Simulation summary

Formula & Space group & Case & Method & Result \\
\hline
Zn4Ca5Sr & P4/mmm, No. 123 & - & r²SCAN & V/N 29 Å³ per atom \\
Al4AgLaGe2 & R-3m, No. 166 & - & LAK & average DOS within approximately ±0.4 eV of the Fermi level 0.213 states/eV per atom \\
AlIn2Sb3 & Cmc2_1, No. 36 & Ge_Al, 1 in 4 & r²SCAN & average DOS within approximately ±0.4 eV of the Fermi level 0.316 states/eV per atom \\
Si2SSe3 & Cm & Sb substituting for Si, 25% Sb & rMS-RPBEl & total magnetic moment per cell 1 Bohr magnetons; largest atomic spin magnetic moment 0.228 Bohr magnetons \\
MoSi2-type Ti2Pd & I4/mmm & Rh substituting for Ti, 1 in 18 & MS-PBEl & average DOS within approximately ±0.4 eV of the Fermi level 0.811 states/eV per atom \\
HfSTe & P2/m, No. 10 & - & PET-MAD-S 1.6+D3(BJ) (machine-learned potential) & formation energy from the elements -1.4 eV/atom \\
Pb2SnSSe2 & Imm2 & (100) surface, 8.5 Å film & GGA-PBEsol & IP 4.4 eV \\
Al2Cr & I4_1/amd, No. 141 & (001) facet, 5.8 Å film & r²SCAN & surface formation energy 1.5 J/m² \\